[HSE06 at r2SCAN's lattice] baddeleyite-type hafnium oxide, Si at the Hf position next to an interstitial N atom, charge -1, at a 4-fold site of O, C1 symmetry, local vibrational mode: the 2nd highest of 4 (remark: its lab check passed, but had no case like this): harm. freq. = 917 cm^-1
[HSE06 at r2SCAN's lattice] c-silicon, monovacancy next to an interstitial H atom, charge +1, C3v symmetry, local vibrational mode: the 2nd highest of 2, a bend or wag of H across its bond to Si, 2-fold degenerate: harmonic vibrational frequency (64-site supercell, single k-point) = 615 cm^-1
[DFT-PBEsol] α-cristobalite SiO2(101) with 4.9 single silanols per nm², band of the bend of CH bonded to two C (the 4th highest in wavenumber of 7 such; 2 modes per cell) at the reacting site after the step O-H* + SiPh(OMe)3 → O-SiPh(OMe)2* + MeOH, 1.6 nm² cell (remark: such values missed their lab check in r2SCAN+rVV10; the product may have lower forms): harmonic vibrational frequency (intensity-weighted average) = 978 cm^-1
[DFT-PBEsol] adsorbate-free (0001) surface of the α polymorph of Al2O3, band of the C-H stretch of CH3 bonded to N (the 3rd highest in wavenumber of 3 such; 2 modes per cell) at the reacting site after the step SiMe3(NMe2) → SiMe3* + NMe2*, 1.4 nm² surface cell (remark: such values missed their lab check in r2SCAN+rVV10; the product may have lower forms): harmonic vibrational frequency (intensity-weighted average) = 2812 cm^-1